Computed values

Within DFT (LDA), PSeCl (No. 11) is found to have a bulk modulus of 34 GPa.
Cr₂Fe₃CoGa₂C₂ (No. 69) was studied in DFT (PBEsol), where its bulk modulus equals 225 GPa.
Within DFT (PBEsol), Ca₂Pd (No. 139) is found to have a bulk modulus of 32 GPa.
Within DFT (PBEsol), Al₅N₂P₃ (No. 44) is found to have a bulk modulus of 115 GPa.